Al3 Au1 Co2 Zr3 (P-62m) by r2SCAN + spin-orbit coupling → magnetocrystalline anisotropy constant -0.14 MJ/m³, magnetocrystalline anisotropy (MCA) -0.068 meV per magnetic atom
Eu2Mg3H10 (C2/m) by r2SCAN + spin-orbit coupling → magnetocrystalline anisotropy constant 0.31 MJ/m³, magnetocrystalline anisotropy (MCA) 0.16 meV per magnetic atom
Mn5 V4 W1 (P4/mmm) by r2SCAN + spin-orbit coupling → magnetocrystalline anisotropy constant -0.88 MJ/m³, magnetocrystalline anisotropy (MCA) -0.081 meV per magnetic atom
Pt2 Rh1 (Immm) by r2SCAN + spin-orbit coupling → magnetocrystalline anisotropy constant 1.52 MJ/m³, magnetocrystalline anisotropy (MCA) 0.42 meV per magnetic atom, anisotropy field 7.3 T, magnetic hardness parameter 2.64, theoretical (BH)_max 54 kJ/m³
Mn2 Pd9 V1 (P4/mmm) by r2SCAN + spin-orbit coupling → magnetocrystalline anisotropy constant 1.02 MJ/m³, magnetocrystalline anisotropy (MCA) 0.37 meV per magnetic atom, anisotropy field 4.9 T, magnetic hardness parameter 2.16, theoretical (BH)_max 55 kJ/m³
Co4 Ga5 Ni1 (P4/mmm) by r2SCAN + spin-orbit coupling → magnetocrystalline anisotropy constant 0.066 MJ/m³, magnetocrystalline anisotropy (MCA) 0.012 meV per magnetic atom
Fe2 Ga1 Mn1 (I4/mmm) by r2SCAN + spin-orbit coupling → magnetocrystalline anisotropy constant -2.18 MJ/m³, magnetocrystalline anisotropy (MCA) -0.23 meV per magnetic atom
Ni3 S1 Se3 V1 (R3m) by r2SCAN + spin-orbit coupling → magnetocrystalline anisotropy constant -0.30 MJ/m³, magnetocrystalline anisotropy (MCA) -0.097 meV per magnetic atom